MgO (magnesium oxide), boron incorporated on the magnesium sublattice neighboring a missing oxygen atom (BMg–VO), charge +2, Cs symmetry, local vibrational mode: the 3rd highest of 4, mostly of atoms other than the defect's B
functional: DFT (r2SCAN)
remark: its lab check passed, but had no case like this
isotopic shift Δν in the harmonic approximation (¹⁰B relative to ¹¹B at the B atom of the defect): 1.2 cm^-1

anatase TiO2 with 1 Lu for Ti and 1 interstitial H in 16 formula units, lowest arrangement found, stress-free, space group Pm
functional: HSE06 on r2SCAN+rVV10 geometries
remark: not checked against measurements; 4f levels left out
computed bandgap energy: 3.73 eV

cubic Mo3Al (Pm-3n), vacancy-mediated sodium diffusion, substituting for Mo, as a complex with a vacant Mo site
functional: RPBE on r2SCAN geometries
remark: not checked against measurements
vacancy–solute binding energy, positive for attraction: 1.46 eV

R3m InGaZnO4 with Pb substituted for 6.25% of the Ga atoms (7.7×10²⁰ cm⁻³), crystalline, separate Ga and Zn layers, periodic dopants (q = 0), undoped r2SCAN cell, w/o SOC
functional: LAK on r2SCAN geometries
remark: not checked against measurements
VBM shift upon doping, with host-core alignment: 0.011 eV
valence-band-edge spectral weight after doping: 97 %
fraction of the valence band edge state on lead: 0.0 %
difference in valence band edge energy between spin channels (minority minus majority): 0.010 eV

AlN (aluminum nitride), germanium incorporated on the aluminum sublattice neighboring a nitrogen interstitial (Ge_Al–N_i), charge +1, spin 1/2, about Cs symmetry, nucleus: Al with 4 N at 1.86 to 1.88 Å, 1.88 Å from the atom with the most spin
functional: hybrid DFT (HSE06)
remark: the isotropic part lacks core polarization
aluminum-27 A-tensor principal value closest to zero: -16.4 MHz
²⁷Al principal hyperfine constant A_ii (middle in magnitude): -17.1 MHz
largest-magnitude principal value of the ²⁷Al hyperfine tensor: -18.0 MHz

orthorhombic Hf0.5Zr0.5O2(100) slab supported on non-crystalline SiO2, O atom (bonded to 2 Hf at 2.05 to 2.59 Å and 2 Zr at 2.08 to 2.12 Å; 2.8 Å from the defect's centre; 2.9 Å into the orthorhombic Hf0.5Zr0.5O2 from the interface) at an O vacancy (charge 0; 4.5 Å into the orthorhombic Hf0.5Zr0.5O2 from the interface) in a stack
functional: r2SCAN ΔSCF on HSE06 geometries
remark: atoms' shifts narrowly missed their lab check; one small model of the interface; the alloy is an ordered stand-in
chemical shift of the O 1s line relative to its mean in defect-free orthorhombic Hf0.5Zr0.5O2: 0.09 eV

gas-phase formation of WO(SiCl3)Cl3 and SiCl4 from WOCl4 and Si2Cl6 by silylation
functional: r2SCAN-D4//ωB97X-D3(BJ)
remark: not checked against measurements
H(products) − H(reactants) at 298 K: -6.8 kJ/mol

hydroxyl-covered α-Al2O3(0001) surface bearing 15.3 bridging OH groups nm⁻², reaction O-AlEt2* + OH → O-AlEt(OH)* + Et (ligand's substitution by a radical; following O-H* + AlEt3 → O-AlEt2* + C2H6; the grafted Al is bonded to one O and one OH of the surface), periodic surface cell, 1.37 nm²
functional: ωB97M-V//r2SCAN+rVV10
remark: not checked against measurements; an electron probably moves on adsorption; the surface has already gained unpaired spins
E_ads before reaction (negative = bound): -2.06 eV